Computed values

vdW-DF2 gives (2,4-dimethylpentadienyl)(ethylcyclopentadienyl)ruthenium adsorbed on Mo(110), with half a layer of O in threefold hollows (2×1) (not dissociated, surface concentration 0.89E14 cm-2) (remark: not checked against measurements) an adsorption energy E_ads (negative = exothermic) of -0.98 eV.

rev-vdW-DF2 predicts that Al(N(CH3)2)Cl2 adspecies on the Al-terminated (110) surface of Al3Ta (remark: this method missed its lab check) has an E_ads (negative if bound) of -2.74 eV and a formation energy w.r.t. Al(s) + CH4(g) + NH3(g) + HCl(g) + H2(g) of -3.28 eV.